DFT results

A (01-15)-oriented surface of Ba4O3 (R-3m) (Ba-terminated, with O beneath) was studied in r²SCAN+rVV10, where its mean in-plane tensile surface stress equals 0.9 N/m.